Computed values

alpha-Al2O3 (R-3c), Ga on Al's site next to interstitial H, charge 0, spin 1/2, about C3 symmetry, nucleus: Al with 6 O at 1.85 to 1.98 Å, 3.67 Å from the atom with the most spin, mean of 3 alike, the lower in isotropic coupling's size of 2 such
functional: DD-PBE0 on HSE06 geometries
remark: this charge is never the stable one
quadrupole coupling constant CQ(²⁷Al): 2.21 MHz
N↑ − N↓ in the atom's Voronoi cell: 0.001 electrons

C interstitial (C_i) near the interface, nitrided SiO2 on 4H-SiC polar faces, 1.8 Å into the amorphous SiO2 from interface 1, the Si face, (0001), of 4H-SiC against nitrided SiO2, bonded to 1 C + 1 H at charge +2, bonded to 1 C + 2 Si at charge -2, Fermi level at the VBM of 4H-SiC, against graphite
functional: r2SCAN
remark: one site in one model; the defect moves or rebonds away from this site; not checked against measurements
E_form(q = +1): -0.04 eV
E_form(q = 0): 0.01 eV

cyclo-CCCCCHCH/Ti5Si3(0001) (Si/Ti termination)
functional: optB88-vdW//rev-vdW-DF2
remark: the same calculation in rev-vdW-DF2 missed its lab check; the program warned about an electronic state
reaction energy of formation from gaseous CH4 and gaseous H2: 7.09 eV

WCl5 adsorbed on fluorinated monoclinic ZrO2(-111), with 18.0 F per nm², coverage 0.75 per nm², intact
functional: r2SCAN+rVV10
remark: the surface is metastable, as it has a lower form; a bond of the surface opens
distortion energy of the surface on adsorption: 1.25 eV
E(adsorbate in adsorbed geometry) − E(relaxed free adsorbate): 0.76 eV
adsorbate-surface interaction energy relative to the deformed fragments: -3.04 eV
nonlocal correlation contribution to the adsorption energy (dispersion): -0.59 eV
ZPE change on adsorption: 0.03 eV
highest harmonic wavenumber of the adsorbate: 482 1/cm

polar o-ZrO2 with 12.5% of the cations replaced by Ti, εxx = εyy = 0% referred to the polar phase's (111) plane, this phase's own lowest-energy orientation, one SQS realization, Zr28Ti4O64
functional: HSE06 on r2SCAN+rVV10 geometries
remark: not checked against measurements
highest occupied level relative to that of the polar Pca2_1 film, aligned at the anions: 0.00 eV
ΔE_CBM vs polar Pca21 film (anion alignment): 0.00 eV

OsAl (#221), Ga_{Os}
functional: r2SCAN
Bader charge on Ga: -0.42 e
Ga site moment, m(Ga): 0 μB
relaxation volume: 2.8 Å^3
shortest gallium-aluminum distance: 2.70 Å
shortest gallium-osmium distance: 2.96 Å

wet-etch step in which aqueous H2O2 breaks the Y-O bond of the Y2O3 cluster model YF2(H2O)-OY(OH)2(H2O) while keeping its own O-O bond, 3 further explicit waters, etchant at 1 mol/L, a second alternative to the lowest path found, a path on which the metal first binds the new group
functional: PBE0-D3(BJ)/SMD//B3LYP-D4
remark: this method missed its lab check; the metal has fewer neighbors than in many solids, so may react far more easily than its film; the metal may hold too few waters; ωB97M-V's barriers on metals are below measured ones; forms with a further bridge, which can be much lower, were left out
Gibbs free energy barrier at 25 °C (largest rise from the reactants or any preceding minimum): 37.3 kJ/mol

Mn substituting for Si at the (101) twin boundary in MnP-type NiSi, 1.98 solute atoms per nm²
functional: r2SCAN + Landauer transport
remark: this method missed its lab check on pure metals' clean boundaries; a lower structure may exist; what a magnetic solute adds depends strongly on the functional; may not be converged
additional specific resistance due to the solute: 0.79 fΩ m²
specific resistance: 2.46 fΩ m²
mean electron reflectivity: 60.6 %
areal Landauer conductance: 0.2463 ×10¹⁵ S/m²

m-HfO2(010) between Pt(111) electrodes, added O atom (bonded to 1 Pt at 2.00 Å and 2 Hf at 2.06 to 2.07 Å; 1.9 Å into the monoclinic HfO2(010) from the electrode's outer plane) at interstitial O (1.9 Å into the monoclinic HfO2(010) from the electrode's outer plane) in a stack
functional: PBEsol ΔSCF on r2SCAN geometries
remark: atoms' shifts narrowly missed their lab check; one small model of the interface; the oxide's binding energies are probably too high
Fermi-level-referenced O 1s binding energy (calibrated with one measured line): 529.65 eV

InAl3P4 (#215), Nb_{Al}, ordered alloy
functional: r2SCAN with HSE06 band edges
remark: a charge may not be stable
lowest stable charge state q: -1 e

monoclinic HfO2 (#14), Zr_{Hf}-F_{i}, charge -1, atom: O with 2 Hf at 2.06 to 2.12 Å, 1 Zr at 2.10 Å, 1 F at 2.26 Å and 2 O at 2.46 to 2.65 Å, 2.1 Å from the defect
functional: PBEsol ΔSCF on r2SCAN geometries
remark: such values missed their lab check
O 1s core-level shift relative to the same site in the perfect crystal: -0.57 eV
O 1s XPS chemical shift vs. the mean of all oxygen sites in the defect-free crystal: -0.81 eV

freestanding (100)-oriented film of TiO2 in the α-PbO2 structure (Pbcn, 6 cation layers thick), indexed in a 4.5 × 5.5 × 4.9 Å basis, double-sided H2O adsorption, 3 per side per 27 Å² cell
functional: one-shot HSE06 on r2SCAN+rVV10 orbitals and geometries
remark: not checked against measurements; some molecules are loosely bound and turn easily; sensitive to the arrangement of H; one-shot gaps come out too wide in this compound; the k-mesh can miss a band edge
EA (bulk band edge, mean of both faces): 3.40 eV